Simulation summary

[r²SCAN+rVV10 on rescaled PBEsol geometries] Cu (Fm-3m), molybdenum as a solute on the (100) face, unreconstructed, with the step along [011], on the vicinal (9 -1 1) surface with terraces 11.4 Å wide, one Mo per 7.6 Å of step, relative to Mo in place of a top-layer Cu atom in the terrace's middle (remark: not checked against measurements; a single point with large forces left, so relaxing it would change the energy; relaxed with another moment than this method's): site energy E_site of an impurity substituting for a host Cu atom in the step-edge row = 0.15 eV, site energy of the solute embedded in the lower terrace in place of a top-layer copper atom at the step foot = -0.24 eV, site energy of the solute adsorbed at the step, with a bulk reservoir for the extra copper atom = 0.50 eV, site energy as a terrace adatom (extra Cu atom referenced to the bulk) = 1.14 eV
[harmonic transition-state theory on optB88-vdW//rev-vdW-DF2] dissociation of adsorbed SiH3SiH2SiH2 into adsorbed SiH2SiH2 and SiH3 on Si-terminated ZrSi2(021) (lattice parameters c < a < b) (remark: the same calculation in rev-vdW-DF2 missed its lab check on barriers): log₁₀ of the forward rate constant kf (s⁻¹) at 200 °C = 6.7, log₁₀ of the forward rate constant kf (s⁻¹) at 300 °C = 7.8, log₁₀ of the forward rate constant kf (s⁻¹) at 400 °C = 8.5, 300 °C reverse rate constant per site at unit coverages, log10(k/s⁻¹) = -4.5
[rev-vdW-DF2] single W-for-Ta substitution in the uppermost atomic plane of Ta(110): z(W) − z(top atoms of clean surface) = -0.10 Å, distance of W from the ideal lattice position = 0.10 Å, W–Ta nearest-neighbour distance = 2.69 Å, Bader charge of the tungsten atom = -0.71 e, Δr_max (host atoms) = 0.06 Å
[HSE06 on r²SCAN geometries] a-InGaZnO (In:Ga:Zn = 4:2:3), In atom (bonded to 5 O; 3.35 Å from the defect) at an O vacancy holding one H (charge -1; as H on metal; the missing O was bonded to 3 In; nearest metals In at 1.4 Å, In at 2.1 Å, In at 2.3 Å, Zn at 2.9 Å and Zn at 3.3 Å) (remark: such values missed their lab check, which had only other elements; a learned potential made the glass; it may ionize in a larger cell; metals trap two of the electrons, and in HSE06 such forms are almost never as stable as charge +1): ¹¹⁵In quadrupolar coupling constant C_Q = 134 MHz
[B3LYP-D4/C-PCM] first transition state in the aqueous cleavage of the Si-N bond of Si(OSi(OH)3)(OH)2-NHSiH3 (a cluster model of nitride with silica on it) by water (helped by H3PO4), 3 further explicit waters, etchant at 1 mol/L, associative path; at this point: Si-O forms: distance between the central Si and the leaving N = 1.860 Å, imaginary frequency magnitude = 122 cm-1, length of the forming Si–O bond = 2.425 Å, angle between the forming bond and the leaving-group bond = 177 deg
[PBEsol (partly with r²SCAN force constants) + T-matrix and Boltzmann transport] diamond-cubic Ge, Ta_Ge, charge -1, 2 unpaired electrons, no free-carrier scattering, 1e20 defects/cm³ (remark: the same calculation in r2SCAN missed its lab check on dopants that give free carriers; leaves out scattering by the defect's spin or reorientation; from a small supercell, whose images affect the defect strongly; the host's gap nearly or wholly closes in this functional; sensitive to a small gap between the defect's levels): mean phonon scattering rate at 0.5 THz due solely to defect-induced IFC changes = 0.15 ns⁻¹, mean phonon scattering rate at 1 THz due solely to defect-induced IFC changes = 3.4 ns⁻¹, mean phonon scattering rate at 1.5 THz due solely to defect-induced IFC changes = 89 ns⁻¹, mean phonon scattering rate at 2 THz due solely to defect-induced IFC changes = 130 ns⁻¹, mean phonon scattering rate at 3 THz due solely to defect-induced IFC changes = 70 ns⁻¹, mean phonon scattering rate at 4 THz due solely to defect-induced IFC changes = 6.6 ns⁻¹
[LAK on r²SCAN geometries] Ia-3 phase of In2O3 in which scandium substitutes for 6.25% of the indium atoms (1.9×10²¹ dopants per cm³), periodic array of neutral dopants, site beside 6 O, at the undoped r2SCAN lattice, site symmetry 2, no spin-orbit coupling (remark: not checked against measurements; another form is close in energy, and other methods may prefer it): CB velocity ratio (doped/undoped, corrected for zone folding, at the EF expected for 1 e⁻ per dopant) = 0.97, Bloch spectral weight of the unfolded CB where EF would lie if each dopant donated one electron = 96 %, contribution of scandium orbitals to the conduction band at the hypothetical Fermi surface for one electron per dopant = 1.5 %, conduction-band character from the original atom on the dopant site before substitution, at the one-electron-per-dopant Fermi level = 3.4 %
[r²SCAN on r²SCAN+rVV10 geometries] amorphous silicon oxycarbide with 9% C and no H (modelled as Si42C10O64), one NO molecule, at one cell's bottleneck, in a ring of 9 Si and 9 O atoms, centred 2.42 Å from the nearest atom of the undisturbed glass, closest contact N to O 2.52 Å (remark: not checked against measurements; the glass is a bond-switching model; the search can miss sites where the gas takes an electron or reacts): activation energy for permeation, from the gas phase to the top of the easiest path through the glass = 0.33 eV, Ea for diffusion (highest transition state on the easiest route through the glass vs. the most stable site) = 0.46 eV
[transition-state theory on rev-vdW-DF2//r²SCAN+rVV10] amorphous SiO2 with a methylated surface, used as a model of SiOCH, having 2.8 Si-CH3 and 1.4 OH per square nanometer, reaction RuCpEt(CO)2 → Ru(C5H5)Et(CO)* + CO (RuCpEt(CO)2 = dicarbonyl(cyclopentadienyl)(ethyl)ruthenium) at a full inhibitor layer of acetic acid (bound by AcOH + OH* → C2H3O2* + H2O; 0.7 per nm²), 1.45 nm² cell, gas at 10 Pa (remark: not checked against measurements; from a constrained structure, not a true saddle; one patch of a glass that a learned potential made; the slab may have a lower form; with estimated vibrations): decadic logarithm of the rate coefficient in s⁻¹ for reaction out of the adsorbed state at 250 °C = -9.1
[optB86b-vdW on r²SCAN geometries] AlV2C (P63/mmc), vacancy-mediated migration of silicon, on Al's site, paired with a vacancy of Al (remark: the same calculation in r2SCAN missed its lab check): diffusion activation energy at constant vacancy concentration = 0.62 eV
[r2SCAN meta-GGA] 4H-SiC, B_Si-F_i, 4H polytype, charge 0, Cs symmetry, atom: the defect's F, with 1 C and 1 B as neighbours (remark: the structure may be metastable in r2SCAN): ∠C–F–B = 147 deg
[LAK on r²SCAN geometries] InGaZnO4 (amorphous, quench rate = 270 K/ps), O atom (bonded to 2 In and 1 Zn; 3.63 Å from the defect) at an O vacancy (charge +2; the missing O was bonded to 2 In and 1 Ga; nearest metals Ga at 1.9 Å, In at 2.4 Å, In at 2.6 Å, Ga at 3.5 Å and Ga at 3.5 Å) (remark: such values missed their lab check; a learned potential made the glass): oxygen-17 quadrupolar coupling C_Q = 5.04 MHz
[optB88-vdW//rev-vdW-DF2] SiH4 adsorbed on the (110) facet of Mo3Si with Si as the terminating layer (remark: the same calculation in rev-vdW-DF2 missed its lab check): adsorption energy, with more negative values meaning stronger binding = -1.25 eV
[r2SCAN meta-GGA] amorphous In-Ga-Zn oxide (In:Ga:Zn = 1:4:1), O atom (bonded to 3 Ga at 1.85 to 1.92 Å), defect-free, quenched sample 2 (remark: such values missed their lab check; a learned potential made the glass): oxygen-17 quadrupolar coupling C_Q = 3.97 MHz, quadrupolar asymmetry = 0.28
[B3LYP-D4/C-PCM with 12 explicit outer waters] [As(C2H3O2)(OH)2](aq), trigonal pyramidal, singlet, ligand bound by 1 carboxyl O; ligand, in any protonation state: acetate: dav(As–O_carboxyl) = 1.949 Å, d_avg(As–OH) = 1.780 Å, number of solute–outer water hydrogen bonds with the solute as donor = 2, count of accepted hydrogen bonds from outer-sphere water = 4
[r²SCAN + a Boltzmann size-effect model] Sm-type Li, (10-11) top surface, current along [-12-10], single crystal with fully diffuse surfaces (remark: not checked against measurements): resistivity of a 5 nm wide square wire at 295 K = 27.2 uOhm cm, resistivity of a 10 nm wide square wire at 295 K = 18.5 uOhm cm, resistivity of a 20 nm wide square wire at 295 K = 13.9 uOhm cm